Compound; Space group; System; Theory; Remark; Result
zinc-blende SiGe; F-43m; vacancy of Si next to interstitial H, an ordered alloy, in its lowest form at each charge; DD-r2SCAN; not checked against measurements; "relaxation volume (charge 0) -5.7 Å³; slope of the formation energy with tensile biaxial strain in the (001) plane (charge 0, minimum over orientations) -3 meV/%; slope of the formation energy with tensile biaxial strain in the (001) plane (charge 0, maximum over orientations) 126 meV/%; slope of the formation energy with tensile strain under uniaxial stress along [110] (charge 0, minimum over orientations) -20 meV/%; slope of the formation energy with tensile strain under uniaxial stress along [110] (charge 0, maximum over orientations) 136 meV/%"
bare (110)-oriented molybdenum surface; -; O atom (bonded to H and C, and to 2 Mo of the surface) of intact adsorbed EtOH, coverage 0.89 × 10¹⁴ cm⁻²; RPBE ΔSCF on r2SCAN+rVV10 geometries; -; core-level O 1s binding energy (from the Fermi level, calibrated to one measured line) 533.74 eV
BN; F4̄3m; fluorine interstitial (Fᵢ), net charge +1 e; r2SCAN; -; "distance from F to N (the nearest N) 1.37 Å; stretching force constant between F and N (the nearest N) 25.7 eV/Å²; distance from F to B (the nearest B) 1.38 Å; stretching force constant between F and B (the nearest B) 21.0 eV/Å²; distance from F to N (the 2nd nearest N) 1.91 Å; stretching force constant between F and N (the 2nd nearest N) 17.1 eV/Å²"
amorphous oxide with a metal composition of In:Ga:Zn = 1:3:2; -; "O atom (bonded to 1 In, 1 Ga and 1 Zn; 3.26 Å from the defect) at interstitial H (charge -1; as H on metal; nearest metals Zn at 1.7 Å, Zn at 2.1 Å, Ga at 2.5 Å, In at 3.2 Å and Zn at 3.4 Å)"; r2SCAN; "not checked against measurements; a learned potential made the glass; usually not the lowest form at this charge; without the cell's charged background, about 0.2 eV higher per unit of positive charge; with the core hole its sign may differ"; "initial-state O 1s binding-energy shift (relative to its element's mean in the defect-free film) -0.13 eV; initial-state O 1s binding-energy shift (relative to the same atom without the defect) 0.01 eV"
the gas-phase ligand exchange IrF6 + BH3 → IrHF5 + BH2F; -; -; PBE0-D3(BJ) on a saddle from the learned potential OrbMol-v2; "not checked against measurements; DFT didn't confirm this saddle; strong spin-orbit coupling is left out"; transition-state electronic energy relative to the separated reactants (quartet path, step 1 of 2) -10.3 kJ/mol
clean InP(001)-2×4 with mixed dimers; -; "reaction AsH3(g) → AsH2* + H* (dissociative adsorption; AsH2 goes to the In atom and H to the P atom) at the two atoms of one dimer (bare In and bare P), 2.77 nm² cell"; ωB97M-V//r2SCAN+rVV10; r2SCAN+rVV10 missed its lab check on barriers; "activation barrier (from the adsorbed state) 1.12 eV; transition-state energy (relative to the separated reactants) 0.60 eV; reverse barrier 1.68 eV"
missing oxygen atom in amorphous In-Ga oxide with an In-to-Ga atomic ratio of 2:1; -; -; DD-PBE0; "a learned potential made the glass; not checked against measurements; only 16 of 32 sites gave a value; in r2SCAN it would probably ionise first at most sites; a larger cell would probably lower r2SCAN's barrier at most sites"; standard deviation over sites of the lowest single-hop barrier (charge 0, the vacancy moves) 0.60 eV
BO* → B* + O* dissociation on Si-terminated RhSi(011) (MnP type, axes b < a < c); -; -; RPBE//rev-vdW-DF2; the top lies below the separated reactants or products; activation barrier from the adsorbed reactant 2.28 eV